Simulation summary

[r2SCAN] YAu3 (Pmmn): N(E) within ~0.2 eV of EF = 0.321 states/eV per atom
[LDA] Br₂FY (P6₃/mmc), two-dimensional crystal, 2 layers: energy of cleavage = 0.19 J m⁻²